Simulation summary

Task: estimate the r2SCAN meta-GGA result for O on P's site next to Si on Ga's site in zinc-blende GaP (F-43m) (charge 0, Cs symmetry, atom: the defect's O, with 1 Si and 1 Ga as neighbours).
Answer: highest single-atom vibrational wavenumber with all other atoms frozen 743 cm-1, ν̃_E (intermediate-stiffness axis, all other atoms fixed) 273 cm-1 and Einstein-oscillator wavenumber ν̃_E for one atom vibrating along its axis of smallest force constant in an otherwise rigid lattice 217 cm-1

Q: What does r2SCAN meta-GGA give for the N_O substitutional defect near the SiO2/GaN interface, polar-face model (2.3 Å into the amorphous SiO2 from interface 1, the Ga face, (0001), of GaN against SiO2, at a site bonded to 2 Si) (remark: one site in one model; the same calculation in HSE06 missed its lab check)?
A: The disproportionation energy U_eff for 2 D^q → D^(q+1) + D^(q−1), q = 0 is 1.54 eV.

Task: estimate the r²SCAN+rVV10 result for Ba/Nb co-substituted Pca2₁ ZrO2 (Ba on 3.12% of cation sites, Nb on 6.25% of cation sites) (stress-free, one quasi-random Zr29Nb2BaO64 cell).
Answer: mean interatomic distance from Nb to its bonded neighbors 2.048 Å

Task: estimate the rev-vdW-DF2//r²SCAN+rVV10 result for the reaction O-H* + InMe3 → O-InMe2* + CH4 (first ligand exchange) on Si(111), with one OH on each top Si atom (1.15 nm² cell) (remark: not checked against measurements).
Answer: energy change on reactant adsorption (adsorbed minus separated) -0.73 eV, reaction energy after byproduct desorption, relative to the separated reactants -1.48 eV, energy change on going from infinitely separated reactants to surface-bound products, before any desorb -1.66 eV and E_des of the gas-phase product 0.18 eV

Task: estimate the ωB97X-D3(BJ) result for gaseous NbF4(NEtMe) (name: (ethylmethylamido)tetrafluoroniobium).
Answer: zero-point vibrational energy (ZPVE) 3.279 eV

Q: What does HISS give for oxygen vacancy (V_O) close to the interface between amorphous Hf0.5Zr0.5O2 and amorphous SiO2 (0.3 Å into the amorphous Hf0.5Zr0.5O2 from interface 1, total charge 0, reaction: the O vacancy + H2 → 2 H on its cations) (remark: one path at one site in one model; the H2 is bound to the site; not checked against measurements)?
A: The reverse reaction barrier is 1.48 eV.

Task: estimate the r²SCAN on HSE06 geometries result for Mg on Hf's site next to Ta on Hf's site in HfO2 (Pca21) (charge -2, spin 1/2, about C1 symmetry, nucleus: Hf with 7 O at 1.98 to 2.27 Å, 3.88 Å from the atom with the most spin) (remark: hardly checked against measurements for such a metal; the electron may be partly the host's own; the isotropic part lacks core polarization).
Answer: Hf-177 isotropic HFCC 5.82 MHz and ¹⁷⁷Hf dipolar HFC A_dip (A∥ = A_iso + 2A_dip) 0.44 MHz

Q: What does r²SCAN ΔSCF on r²SCAN+rVV10 geometries give for an F atom (in C5HF6O2, which has no bond to the surface; bonded to C; one of 6 alike) of reacted hexafluoroacetylacetone (enol) (split into C5HF6O2 (with no bond to the surface) and H (on N)) on β-Si3N4(0001) slab terminated by 6.0 NH2 and 6.0 NH per square nanometer of surface (coverage 0.67 per nm²) (remark: not checked against measurements; other products may be lower)?
A: The ΔEB(F 1s) vs. F bonded to C in gas-phase Hhfac, mean of 6 alike atoms is -2.47 eV, the initial-state part of the F 1s shift (relative to F bonded to C in gaseous Hhfac, a mean over 6 such atoms) is -1.74 eV and the final-state (screening) part of the F 1s shift (relative to F bonded to C in gaseous Hhfac, a mean over 6 such atoms) is -0.73 eV.